Computed values

r²SCAN+rVV10 run on HfWS₂Se₂ (P3m1) finished: near-Fermi-level density of states (DOS, window half-width ≈ 0.2 eV) = 0.143 states/eV per atom
r²SCAN+rVV10 run on SbNiS₃ (C2/m), at 1.5 GPa finished: near-Fermi-level density of states (DOS, window half-width ≈ 0.2 eV) = 0.411 states/eV per atom
GGA-PBE run on ScInGa₂O₆ (Cm) finished: lattice parameter a = 12.90 Å, b-axis length = 3.237 Å, unit cell dimension c = 6.136 Å, mass per unit volume = 5.265 g/cm^3, average distance from each atom to its closest neighbor = 1.954 Å, interaxial angle β in the conventional cell = 103.4 °
PBE+U run on K₂FeV₂O₇ (P4̄2₁m) finished: average volume per atom = 18 Å³ per atom
DFT-LDA run on TiMoN₂ (P3m1), +2.4% biaxial strain in the (0001) plane finished: near-Fermi-level density of states (DOS, window half-width ≈ 0.4 eV) = 0.479 states/eV per atom
GGA-PBE run on PtCdC₂ (P4/nmm), at 5 GPa finished: average volume per atom = 13 Å³ per atom
PBE+D3 run on In₂GaPSb₂ (Imm2), +5.4% shear strain between [100] and [001] finished: theoretical band-gap energy = 0.0 eV
GGA-PBEsol run on TiWN₂ (P6̄m2), +2% biaxial strain in the (0001) plane, other dimensions held finished: average Fermi velocity = 2.602 10⁵ m/s, E(ε) − E(0) = 19.04 meV atom⁻¹, mean in-plane stress σ∥ (positive = tensile) = 15.43 GPa